Mg2Au4AlGa [P-3m1], 1 + 1 superlattice
functional: WC
density of electronic states g(E) within roughly 0.4 eV on either side of the Fermi level: 0.223 states/eV per atom